Simulation summary

Within r2SCAN, Mg₂La₂Ag₃AuGa₂ (space group C2, no. 5) is found to have a calculated density of 7.358 g/cm3, an avg. NN distance rNN of 2.806 Å, a length of lattice vector a of 6.022 Å, a length of lattice vector b of 12.29 Å, a c-axis lattice parameter of 6.042 Å and a β (conventional cell) of 95.28 deg.
MnInGaTe₄ (space group I-4, no. 82) (on the lattice of MgInGaTe4) was studied in r2SCAN, where its largest local spin magnetic moment μ_spin equals 4.535 Bohr magnetons.
Within HSE06, Bi₂O₂S (space group Pnnm, no. 58) (+0.5% uniaxial strain along [001]) is found to have a frequency of the lowest Γ-point optical mode (negative values denote imaginary frequencies) of 11.30 1/cm.
Within HSE06, RbLiCd₃O₄ (space group Cm, no. 8) (+0.5% uniaxial strain along [010]) is found to have a computed electronic band gap of 2.1 eV.
Within r2SCAN, Ga3Al2As3P2 (space group Cm) (+1.5% shear strain between [001] and [010]) is found to have a frequency of the lowest Γ-point optical mode (negative values denote imaginary frequencies) of 74.61 1/cm.
MgCdHg₂S₄ (space group Cm, no. 8) was studied in HSE06, where its formation enthalpy equals -0.7 eV atom⁻¹.
Ba₂SrW₂O₉ (space group R-3m, no. 166) (+3.38% shear strain between [1-100] and [0001]) was studied in r2SCAN, where its strain energy equals 2.798 meV atom⁻¹ and its shearing stress (τ) equals 1.950 GPa.
MnCo₂Pt (space group P4/mmm, no. 123) was studied in r2SCAN (remark: without LO-TO splitting), where its highest optical phonon frequency at Γ equals 270 1/cm.
Within PBEsol, Hg₂SnSiAs₄ (space group I-4, no. 82) is found to have a C44 of 36.53 GPa, a νH of 0.306, a longitudinal acoustic velocity (polycrystalline average) of 3.765 km s⁻¹, a S-wave velocity of the polycrystalline material of 1.989 km s⁻¹ and a Debye temperature from elastic constants of 223.7 K.
Within LC-ωPBE, Cs₂RbMg₃H₉ (space group R-3m, no. 166) (-3% uniaxial strain along [11-20]) is found to have a computed minimum direct band gap of 9.702 eV, a strain energy of 2.332 meV atom⁻¹ and a uniaxial stress (+ tensile, − compressive) of -1.583 GPa.
Within HSE06, SnTaNbO₆ (space group Cm, no. 8) (+1% biaxial strain in the (001) plane, other dimensions held) (remark: doubtful: two programs disagree under PBEsol) is found to have a first-shell Sn bond distance (max.) of 3.040 Å.
Within PBEsol, ZrOsSn (space group P-62m, no. 189) is found to have a N(E) within ~0.2 eV of EF of 0.440 states/eV per atom, a modulus of rigidity (Hill average) of 65.39 GPa, a VRH Young's modulus of 173.3 GPa, a C11 of 292.4 GPa, a C12 of 127.9 GPa and a C13 of 133.3 GPa.